First-principles data

Q: What does r²SCAN with spin–orbit coupling give for Mn3Rh3Se8 (space group R-3m)?
A: The magnetic anisotropy energy density is 0.16 MJ/m³ and the magnetic anisotropy energy (MAE) is 0.097 meV per magnetic atom.

Task: estimate the r²SCAN with spin–orbit coupling result for V6Sn2C (space group P-62m).
Answer: magnetic anisotropy energy density 0.20 MJ/m³ and magnetic anisotropy energy (MAE) 0.028 meV per magnetic atom